Calculated properties

Q: What does r2SCAN give for a (11-20)-oriented ScCu2N2I surface (P-6m2, #187) (6.5 Å film)?
A: The work function Φ is 4.67 eV.

Task: estimate the LDA result for the (11-20) surface of AlB2-type ZrB2 (P6/mmm) (4.7 Å film).
Answer: work function Φ 4.33 eV
Experiment gives ZrB2 (P6/mmm) a work function of 3.67 eV (extrapolated to 0 K; increases linearly with temperature, thermionic emission).

Q: What does PBEsol give for a (10-10)-oriented ordered Ta0.5Nb0.5N surface (P-3m1, #164) (5.0 Å film)?
A: The work function Φ is 4.42 eV.

Q: What does PBE give for a (0001)-oriented Mg3Au surface (P63/mmc, #194) (12.8 Å film)?
A: The work function Φ is 3.32 eV.

Task: estimate the rVV10 result for the (110) surface of HfZrN2 (P4/mmm) (6.8 Å film).
Answer: work function Φ 2.81 eV

Q: What does PBEsol give for the (010) surface of Ni2AlAs (Pmc21) (5.6 Å film)?
A: The work function Φ is 4.58 eV.

Q: What does PBE give for the (001) surface of Fe2TiO5 (Cmcm) (10.1 Å film) (remark: not the ground state)?
A: The work function Φ is 5.01 eV.

Q: What does PBEsol give for a (111)-oriented face-centered cubic Ru surface (8.7 Å film)?
A: The work function Φ is 5.08 eV.
Experiment gives Ru (hexagonal close packed, P63/mmc) a work function of 4.71 eV.

Q: What does PBEsol give for a film with its surfaces parallel to the (001) planes of YNi (about 11 Å thick, with Cr for the outermost Ni)?
A: The work function Φ is 3.29 eV.

Task: estimate the PBE result for a (10-10) film of AuSn (about 12 Å thick).
Answer: work function Φ 4.24 eV

Q: What does LDA give for a sheet of SbTaSe4 (Cm) (2 layers)?
A: The work function Φ is 5.66 eV.

Q: What does r2SCAN give for the (100) surface of RuAl2 (I4/mmm) (9.4 Å film)?
A: The work function Φ is 4.32 eV.

Q: What does PBEsol give for the (11-20) surface of FePt (R-3m) (6.7 Å film)?
A: The work function Φ is 4.75 eV.

Q: What does PBEsol give for the (110) surface of NbP (I41md) (8.2 Å film)?
A: The work function Φ is 4.01 eV.

Task: estimate the PBEsol result for a (111)-oriented L12 Fe3Pt surface (Pm-3m, #221) (8.5 Å film).
Answer: work function Φ 5.02 eV

Task: estimate the PBE result for a (010)-oriented ReCoP surface (Pnma, #62) (5.7 Å film).
Answer: work function Φ 5.08 eV

Q: What does PBEsol give for a (11-20)-oriented SrLa surface (P-6m2, #187) (9.6 Å film)?
A: The work function Φ is 2.64 eV.

Task: estimate the LDA result for a (001)-oriented ordered Hf0.5Ti0.5Si2 surface (C2/m, #12) (6.4 Å film).
Answer: work function Φ 4.78 eV

Q: What does LDA give for a (10-10)-oriented omega-phase Ti surface (16.7 Å film)?
A: The work function Φ is 3.88 eV.
When Ti (P63/mmc) is measured, the work function is 4.09 eV (thermionic emission).

Task: estimate the PBEsol result for a (100)-oriented PtNiGe surface (Pmmn, #59) (4.2 Å film).
Answer: work function Φ 4.92 eV

Q: What does PBE give for a (001)-oriented Au2Ni3Sn2 surface (C2/m, #12) (10.0 Å film)?
A: The work function Φ is 4.36 eV.

Task: estimate the PBEsol result for a (001)-oriented CrSi surface (P213, #198) (9.1 Å film) (remark: doubtful).
Answer: work function Φ 4.43 eV
In the lab, CrSi (P213) shows a work function of 3.47 eV (298 K).

Task: estimate the r2SCAN result for a (0001)-oriented Nb2WMo2 surface (R-3m, #166) (13.8 Å film).
Answer: work function Φ 3.82 eV

Task: estimate the r2SCAN result for a (100)-oriented SrPd2Ge2 surface (I4/mmm, #139) (6.6 Å film).
Answer: work function Φ 3.65 eV